At the r2SCAN level, a neutral missing Ge atom (VGe) in clinopyroxene magnesium metagermanate (space group No. 15) (μ_Ge at the Ge-rich limit) shows a formation energy of 8.93 eV.
According to r2SCAN, a neutral missing Mn atom (VMn) in B4 Mn2 W1 (space group No. 71) (μ_Mn at the Mn-rich limit) (remark: ends as W on Mn's site beside a vacancy of W) has a formation energy of 0.89 eV.
According to r2SCAN, a neutral Ge vacancy in Hf3Cu4Ge2 (space group P-62m) (Ge-rich) (remark: ends as Cu on Ge's site, 4.2 Å from a vacancy of Cu) has a formation energy of 2.55 eV.
At the r2SCAN level, a neutral missing Si atom (VSi) in moissanite-6H (carborundum) (2a position, fractional coordinates 0, 0, 0, silicon-rich environment) shows a formation energy of 7.55 eV.
At the r2SCAN level, a neutral missing In atom (VIn) in Heusler TbAu₂In (μ_In at the In-rich limit) (remark: ends as Au on In's site beside a vacancy of Au) shows a formation energy of 1.23 eV.
According to r2SCAN, a neutral missing Sn atom (VSn) in In4 O12 Sn3 (space group No. 1) (1a position, fractional coordinates 0.79, 0.37, 0.72, tin-rich environment) has a formation energy of 9.28 eV.
According to r2SCAN, a neutral Sn vacancy in Zr5CuSn3 (space group P63/mcm) (Sn-rich) (remark: ends as Cu on Sn's site beside a vacancy of Cu) has a formation energy of 2.49 eV.
At the r2SCAN level, a neutral C vacancy in AlSiCN (space group P3m1) (C-rich) shows a formation energy of 5.24 eV.
According to r2SCAN, a neutral Pt vacancy in La2ZnPtO6 (space group P21/c) (Pt-rich) (remark: ends as Zn on Pt's site beside a vacancy of Zn) has a formation energy of 4.20 eV.
At the r2SCAN level, a neutral missing Ce atom (VCe) in Ce1 Rh3 (space group No. 221) (μ_Ce at the Ce-rich limit) (remark: ends as Rh on Ce's site, 4.9 Å from a vacancy of Rh) shows a formation energy of 4.60 eV.
According to r2SCAN, a neutral missing Cu atom (VCu) in Cu1 La2 Mn1 Se5 (space group No. 36) (μ_Cu at the Cu-rich limit) (remark: ends as Mn on Cu's site beside a vacancy of Mn) has a formation energy of 0.78 eV.
At the r2SCAN level, a neutral missing Au atom (VAu) in Au1 Hf1 Pd1 Rh1 (space group No. 47) (μ_Au at the Au-rich limit) (remark: ends as Pd on Au's site beside a vacancy of Pd) shows a formation energy of 1.42 eV.